Simulation summary

We ran hybrid DFT (HSE06) on a complex of substitutional zinc on the aluminum site and an oxygen vacancy defect in alpha-alumina (energetically preferred configuration in each charge state) (remark: not checked against measurements) and found that its defect relaxation volume for q = 0 is 3.4 Å³. We ran hybrid DFT (HSE06) on a complex of substitutional calcium on the gallium site and fluorine in an interstitial position in wurtzite gallium nitride (energetically preferred configuration in each charge state) (remark: not checked against measurements) and found that its trace of the relaxation volume tensor for q = -2, EF at the VBM is 19.2 Å³, its Ω_rel for q = -2 with EF at the conduction-band minimum is 7.0 Å³, its gradient of formation energy against tensile biaxial strain, (001) plane, charge -2, p-type limit (EF at VBM) is -357 meV/%, its strain derivative of the defect formation energy for uniaxial stress along [100] (tensile strain positive), charge state -2, EF at the VBM, minimum over defect orientations is -130 meV/% and its formation energy change per unit tensile strain under [100] uniaxial stress, highest value over orientations, q = -2, EF at the valence band maximum is -104 meV/%. We ran hybrid DFT (HSE06) on a complex of a substitutional gold dopant and vanadium in an interstitial position in c-silicon (energetically preferred configuration in each charge state) and found that its trace of the relaxation volume tensor for q = -1, EF at the VBM is 9.4 Å³, its Ω_rel for q = -1 with EF at the conduction-band minimum is 12.2 Å³, its gradient of formation energy against tensile biaxial strain, (001) plane, charge -1, p-type limit (EF at VBM) is -72 meV/%, its strain derivative of the defect formation energy for uniaxial stress along [110] (tensile strain positive), charge state -1, EF at the VBM, minimum over defect orientations is -58 meV/% and its formation energy change per unit tensile strain under [110] uniaxial stress, highest value over orientations, q = -1, EF at the valence band maximum is -9 meV/%. When a complex of substitutional aluminum on the hafnium site and substitutional aluminum on the hafnium site in monoclinic hafnium oxide (energetically preferred configuration in each charge state) is calculated with DFT (r2SCAN) (remark: not checked against measurements), the trace of the relaxation volume tensor for q = -2, EF at the VBM is -3.7 Å³, the Ω_rel for q = -2 with EF at the conduction-band minimum is -5.4 Å³, the gradient of formation energy against tensile biaxial strain, (001) plane, charge -2, p-type limit (EF at VBM) is 240 meV/% and the ∂E_form/∂ε for [100] uniaxial loading with free lateral relaxation, tensile strain positive, charge -2, Fermi energy at the VBM is -38 meV/%. When Se on As's site next to Si on As's site in zinc-blende GaAs (space group F-43m) (in its lowest form at each charge) is calculated with DFT (r2SCAN), the defect relaxation volume for q = 0 is 2.2 Å³, the lower bound over defect orientations of the formation energy change per unit tensile biaxial strain in the (001) plane, defect charge 0 is -13 meV/%, the maximum dE_f/dε over defect orientations for biaxial tensile strain in the (001) plane, charge state 0 is -9 meV/%, the rate of change of the formation energy with uniaxial-stress tensile strain along [110], q = 0, lowest value over orientations is -7 meV/% and the maximum ∂E_form/∂ε over orientations, uniaxial tension along [110] with lateral relaxation, charge state 0 is -4 meV/%. When hafnium in an interstitial position in cubic boron arsenide (space group F-43m) (at the energy minimum of the migration path) is calculated with DFT (r2SCAN) (remark: not checked against measurements), the trace of the relaxation volume tensor for q = +2, EF at the VBM is 27.9 Å³ and the Ω_rel for q = +2 with EF at the conduction-band minimum is 25.7 Å³. We ran DFT (r2SCAN) on a complex of substitutional strontium on the hafnium site and substitutional tungsten on the hafnium site in ordered Hf0.5Zr0.5O2 (space group Pc) (ordered phase of the alloy, minimum-energy defect configuration at each q) (remark: not checked against measurements) and found that its trace of the relaxation volume tensor for q = -2, EF at the VBM is 13.0 Å³ and its Ω_rel for q = -2 with EF at the conduction-band minimum is 8.8 Å³. When a complex of substitutional aluminum on the silicon site and substitutional phosphorus on the silicon site in hafnon (hafnium silicate) (energetically preferred configuration in each charge state) is calculated with DD-r2SCAN (remark: not checked against measurements), the trace of the relaxation volume tensor for q = +1, EF at the VBM is 3.5 Å³ and the Ω_rel for q = +1 with EF at the conduction-band minimum is 7.4 Å³.